First-principles data

initially bare Mo(110), then modified (added H: 14.3 per nm²), recoil ejection of Mo from the surface, kick along the outward normal to the Mo atom, which has 10 Mo-Mo and 3 Mo-H bonds to the surface and lies 1.08 Å below the highest atom, 0.84 nm² cell at 0 K by r2SCAN => average Mo–Mo bond distance to the substrate before the kick 2.87 angstrom, ⟨d(Mo-H)⟩ to the surface before the kick 1.98 angstrom, pre-kick Bader charge of the kicked Mo 0.36 e, average Bader charge on the bonded H neighbours prior to recoil -0.41 e, average Bader charge on the bonded Mo neighbours prior to recoil 0.24 e